Simulation summary

When Ta3TiV8 (P3m1, #156) is calculated with r2SCAN, the average Bader volume per Ti atom is 11.1 Å³, the average Bader volume per Ta atom is 18.6 Å³ and the average Bader volume per V atom is 13.9 Å³.

We ran r2SCAN on Pd5Au2Zn2 (C2/m) and found that its average Bader volume per Pd atom is 15.6 Å³, its average Bader volume per Au atom is 18.0 Å³ and its average Bader volume per Zn atom is 11.0 Å³.